Calculated properties

Task: estimate the DFT (r2SCAN) result for a Zn atom (bonded to 4 O; 3.18 Å from the defect) at an O vacancy (charge +2; the missing O was bonded to 3 In; nearest metals In at 2.4 Å, In at 2.6 Å, In at 2.9 Å, In at 2.9 Å and Zn at 3.2 Å) in amorphous mixed oxide of indium, gallium and zinc in the atomic proportions 10:1:1 (remark: such values missed their lab check; a learned potential made the glass).
Answer: ⁶⁷Zn quadrupole coupling C_Q (eQV_zz/h) -21.0 MHz and EFG asymmetry parameter η 0.89